Calculated properties

- ZnCu (R-3m), (10-10) surface, 3.8 Å film: WC (remark: doubtful: it includes the strain energy of another functional's geometry) surface energy γ 1.8 J m⁻²
- GaIn2Sb3 (I-4m2), (100) surface, 6.9 Å film: PET-OMat-S (machine-learned potential) surface energy γ 0.4 J m⁻²
- wurtzite aluminum phosphide, (11-20) surface, 3.9 Å film: AM05 surface energy γ 0.8 J m⁻²
- MgCdZnO3 (P3m1), (11-20) surface, 10.0 Å film: MACE-MPA-0 (machine-learned potential) surface energy γ 0.8 J m⁻²
- Co (Fm-3m), (110) surface, 16.2 Å film: GGA-PBE surface energy γ 2.5 J m⁻² [measured: Co (Fm-3m): mean surface energy = 2.282 J/m² (high temperature, near melting point)]
- Hg3SeTe2 (P3m1), (11-20) surface, 9.1 Å film: GGA-PBE (remark: doubtful: it includes the strain energy of another functional's geometry) surface energy γ 0.1 J m⁻²
- trigonal Te (P3221), (0001) surface, 9.9 Å film: GGA-PBEsol (remark: doubtful: it includes the strain energy of another functional's geometry) surface energy γ 0.3 J m⁻²
- B1 lead selenide, (001) surface, 9.3 Å film: r²SCAN (remark: doubtful: it includes the strain energy of another functional's geometry) surface energy γ 0.3 J m⁻²
- NiCo2Si6 (I4/mmm), (100) surface, 3.8 Å film: GGA-PBE surface energy γ 1.5 J m⁻²
- NiPtGeSi (P2_1/m), (010) surface, 5.3 Å film: r²SCAN (remark: doubtful: it includes the strain energy of another functional's geometry) surface energy γ 1.6 J m⁻²
- wurtzite beryllium oxide, (10-10) surface, 9.3 Å film: MACE-MPA-0 (machine-learned potential) surface energy γ 1.4 J m⁻²
- Ni2CoSi6 (P-3m1), (10-10) surface, 13.1 Å film: GGA-PBEsol surface energy γ 1.8 J m⁻²
- Sc2AlN3 (Cmc21), (100) surface, 16.0 Å film: GGA-PBE (remark: doubtful: it includes the strain energy of another functional's geometry) surface energy γ 1.5 J m⁻²
- NiAs-type platinum monobismuthide, (11-20) surface, 8.7 Å film: GGA-PBE (remark: doubtful: it includes the strain energy of another functional's geometry) surface energy γ 0.7 J m⁻²
- rock salt strontium telluride (Fm-3m), (110) surface, 9.4 Å film: PET-OMat-S (machine-learned potential) surface energy γ 0.5 J m⁻²
- C54 titanium disilicide, (010) surface, 8.2 Å film: GGA-PBE (remark: doubtful: it includes the strain energy of another functional's geometry) surface energy γ 1.9 J m⁻²
- MgO (Fm-3m), (110) surface, 22.5 Å film: GGA-PBE surface energy γ 2.1 J m⁻² [measured: MgO (Fm-3m): surface energy = 1.2 J/m² (experimental)]
- LaYO3 (P3m1), (11-20) surface, 7.6 Å film: GGA-PBE surface energy γ 1.0 J m⁻²
- ThCl4 (I41/amd), (110) surface, 11.9 Å film: r²SCAN surface energy γ 0.3 J m⁻²
- Au2La (P6/mmm), (10-11) surface, 5.4 Å film: GGA-PBEsol surface energy γ 0.9 J m⁻²
- VTi2N3 (I4/mmm), (001) surface, 12.5 Å film: PET-OMat-S (machine-learned potential) surface energy γ 0.9 J m⁻²
- boron subarsenide (B6As), (0001) surface, 7.9 Å film: PET-OMat-S+D3(BJ) (machine-learned potential) surface energy γ 3.3 J m⁻²
- NaFeAs (P4/nmm), (100) surface, 9.8 Å film: GGA-PBE (remark: doubtful) surface energy γ 1.0 J m⁻²
- RhCo (P-6m2), (11-20) surface, 4.0 Å film: PET-OMat-S (machine-learned potential) surface energy γ 2.3 J m⁻²